Task: estimate the r2SCAN on PBEsol geometries result for Ir_Ru at a basal <a>-type edge dislocation in hexagonal ruthenium (P6₃/mmc, No. 194) (1/3⟨11-20⟩(0001) slip system, line direction ξ = ⟨1-100⟩, 1 defect per 9.3 Å of line length) (remark: this method missed its lab check in other metals).
Answer: Eb to the dislocation, positive if attractive 0.07 eV

Q: What does HSE06 at r2SCAN's lattice give for a defect pair of As incorporated on the Si sublattice and C incorporated on the O sublattice in alpha-quartz silica (defect charge 0, C1 point symmetry)?
A: The C–O bond length at the defect is 1.348 Å.

Q: What does DFT-r2SCAN give for an In atom (bonded to 4 O; to 5 O without the defect; 2.50 Å from the defect) at an O vacancy (charge 0; the missing O was bonded to 2 In and 1 Zn; nearest metals In at 1.8 Å, Zn at 2.1 Å, In at 2.5 Å, Ga at 3.1 Å and Ga at 3.6 Å) in amorphous InGaZnO4 of low density (5.24 g/cm³) (remark: not checked against measurements; a learned potential made the glass; with the core hole its sign may differ)?
A: The initial-state In 1s core-level shift (CLS) from the mean In binding energy in the defect-free film is 0.22 eV and the initial-state In 1s core-level binding energy shift relative to the same atom in the defect-free structure is 0.25 eV.

Q: What does ωB97M-V//ωB97X-D3(BJ) give for dissociative attachment of an electron to an isolated BCl₃(py) molecule to give BCl₂(py) and an atomic chlorine anion (py: pyridine) (remark: not checked against measurements)?
A: The thermochemical threshold at 0 K is 0.14 eV.

Task: estimate the r2SCAN+rVV10 result for SF₆ on clean W(110) (adsorbed as the whole molecule, 0.88 per square nanometre) (remark: at best metastable, as a reacted form is lower in r2SCAN+rVV10).
Answer: substrate deformation energy E_def,sub 0.00 eV, adsorbate preparation energy 0.00 eV, ΔE_int of the deformed adsorbate and slab -0.28 eV and Ec^nl contribution to E_ads -0.24 eV

Q: What does r2SCAN+rVV10 on rev-vdW-DF2 geometries give for an ordered monolayer of the thiol C10H5F17S (R-SH → RS* + H*, R = 1H,1H,2H,2H-perfluorodecyl, H* on a surface anion) on pristine m-HfO₂(001) (surface density 2.53 molecules per nm², 2 in each cell) (remark: this kind of calculation missed its lab check; such changes were mostly too negative)?
A: The Φ_coated − Φ_uncoated (step in E_vac at zero band bending) is 0.05 eV.

Q: What does HSE06 ΔSCF on r2SCAN+rVV10 geometries give for a surface Si atom (bonded to 3 Si, and to C of the adsorbate; 1.9 Å below the adsorbate-free surface's top heavy atom) beside reacted AlMe2Cl (split into CH3AlCl2 (with Cl from the slab, with no bond to the surface) and CH3 (on Si)) on Cl–Si(100)(2×1) with one Si–Cl bond per dimer atom (adsorbed at an areal density of 0.85/nm²) (remark: its lab check passed, but had no case like this; other products may be lower)?
A: The Si 2p3/2 core ionization energy (relative to the vacuum level of the surface with no adsorbate, calibrated using one experimental peak) is 105.28 eV and the Si 2p3/2 core-level shift with respect to the substrate line is 0.21 eV.

Q: What does RPBE//r2SCAN+rVV10 give for the reaction OctPO3H2 → C8H18O3P* + H* (by O-H scission; OctPO3H2 = octylphosphonic acid) on clean Mo(110) surface (simulation cell cross-section 1.54 nm²) (remark: r2SCAN+rVV10 missed its lab check on barriers; crowded by its periodic images)?
A: The barrier height measured from the adsorbed state is 0.24 eV and the transition-state level, with the zero of energy at the separated reactants is 0.29 eV.

Task: estimate the LC-ωPBE-D3(BJ)/SMD//B3LYP-D4 result for the aqueous cleavage of the Si-Si bond of SiF-Si at a corner of a ten-atom cage cut from silicon and capped with H, as on a (111) face (a cluster model of silicon) by water (+3 explicit H2O, pure H2O, associative) (remark: this method missed its lab check; the change with temperature is unreliable; a lower path may exist).
Answer: log10 of the Eyring rate constant per bond (s⁻¹) in pure water at 80 °C -5.9 and log10 of the Eyring rate constant per bond (s⁻¹) in pure water at 160 °C -3.9

Q: What does transition-state theory on HSE06-D3(BJ)//r2SCAN+rVV10 give for bis(ethylcyclopentadienyl)ruthenium adsorbed on a full inhibitor layer of benzoic acid (bound by PhCOOH + NH2* → C7H5O2* + NH3; 4.3 per nm²) on NH₂/NH-terminated amorphous Si₃N₄ (4.3 NH₂/nm², 4.3 NH/nm²) (simulation cell cross-section 1.16 nm²) (remark: not checked against measurements; one patch of a glass that a learned potential made; the slab has a lower form; with estimated vibrations)?
A: The activation energy of non-dissociative desorption at 250 °C (Arrhenius) is 0.64 eV, the base-10 logarithm of the rate constant for desorption of the intact molecule in s⁻¹ at 150 °C is 10.6, the base-10 logarithm of the rate constant for desorption of the intact molecule in s⁻¹ at 250 °C is 12.1 and the base-10 logarithm of the rate constant for desorption of the intact molecule in s⁻¹ at 350 °C is 13.1.

Q: What does HSE06 on r2SCAN geometries give for a Zn atom (bonded to 3 O and 1 H; to 4 O without the defect; 1.70 Å from the defect) at an O vacancy holding one H (charge -1; as H on metal; the missing O was bonded to 2 Ga and 2 Zn; nearest metals Zn at 1.9 Å, Ga at 2.1 Å, Ga at 2.1 Å, Zn at 2.2 Å and Zn at 3.2 Å) in amorphous Ga-Zn-O with Ga:Zn = 1:1 (remark: such values missed their lab check; a learned potential made the glass; metals trap two of the electrons, and in HSE06 such forms are almost never as stable as charge +1; the sign means little, as η is near 1)?
A: The QCC C_Q for Zn-67 is 13.8 MHz.

Q: What does rev-vdW-DF2 give for CpH adsorbed on bare NiAl(110) (adsorbed as the whole molecule, 1.08 per square nanometre) (remark: the same calculation in r2SCAN+rVV10 missed its lab check)?
A: The Ead (negative values indicate attraction to the surface) is -0.66 eV.

Q: What does ωB97M-V//ωB97X-D3(BJ) give for the gas-phase dissociative ionization e⁻ + WOF4(OMe2) → WOF4⁺ + Me2O + 2 e⁻ (remark: not checked against measurements)?
A: The thermochemical threshold at 0 K is 13.77 eV.

Q: What does PBE0-D3(BJ) on r2SCAN+rVV10 geometries give for the reaction Si-H + H2O → Si-OH + H2 of one molecule with one Si-H bond in amorphous silicon nitride with excess silicon and 13 at.% incorporated H (SiN:H, simulated as Si₅₂N₅₆H₁₆) (at one 1.49 Å bond picked as typical, with the attacked Si bonded to 1 H, 1 N and 2 Si, and the leaving H to 1 Si) (remark: the glass is a bond-switching model)?
A: The calculated band gap at Γ of the host cell before the molecule is added is 4.08 eV, the calculated Γ-point band gap of the supercell in the pre-reaction complex is 4.09 eV, the calculated E_LUMO − E_HOMO at Γ for the TS cell is 4.00 eV and the calculated band gap Eg of the simulation cell (Γ point, product) is 4.06 eV.